Calculated properties

compound	system	method	remark	interaction energy (0.9 Å apart) [eV]	interaction energy (1 Å apart) [eV]	interaction energy (1.1 Å apart) [eV]
isolated Xe⁰–Ta⁰ atom pair	lowest state found, E(AB) − E(A) − E(B)	scalar-relativistic PBE0	not checked against measurements	486.7	315.0	208.0